Compound  Symmetry  Case  Functional  Remark  Result
U2PN2(10-11) surface  P-3m1, No. 164  8.7 Å film  optPBE-vdW  doubtful: the average over energy may be far from the value at the Fermi level itself, and can even change the other way  N(E) within ~0.2 eV of EF 1.543 states/eV per atom
Y2Sc3 intermetallic  I4/mmm, No. 139  -  HLE17  -  N(E) within ~0.2 eV of EF 1.820 states/eV per atom
scandium silver carbide Sc2Ag2C  R-3m, No. 166  (11-20) facet, 9.7 Å film  LDA  -  N(E) within ~0.2 eV of EF 0.532 states/eV per atom
PuRh3 intermetallic  Pm-3m, No. 221  -  SOGGA  -  N(E) within ~0.2 eV of EF 4.400 states/eV per atom; Fermi velocity averaged over the Fermi surface 1.008 10⁵ m/s